First-principles data

PET-OMAD-S (machine-learned potential) run on tetragonal dihafnium silicide (Hf2Si) [I4/mcm], (101)-oriented surface, slab thickness = 10.0 Å finished: surface formation energy = 2.16 J m⁻²
DFT-PBE run on orthorhombic IrRuGe2 [Pmn21], (010)-oriented surface, slab thickness = 17.6 Å (remark: doubtful: it includes the strain energy of another functional's geometry) finished: surface formation energy = 2.07 J m⁻²
DFT-r2SCAN run on YIr2Si2 [I4/mmm], (100) surface, 12.0 Å film finished: work function = 4.46 eV
HSE06@PBE run on hexagonal boron nitride (BN) [P-6m2], 2D form, 4 layers thick (remark: doubtful) finished: EA = 1.04 eV [lab value: BN (cubic, F-43m): electron affinity = -0.3 eV]